Simulation summary

hydrogen interstitial (H_i) in amorphous SnO2, electron chemical potential at the CBM, ½H2 as the reservoir | HSE06 (remark: a learned potential made the glass; the activation energy is too high, to judge by measurements on In-Ga-Zn oxides) | standard deviation among samples of the sum E_f(most stable site) + long-range E_m, charge +1 0.15 eV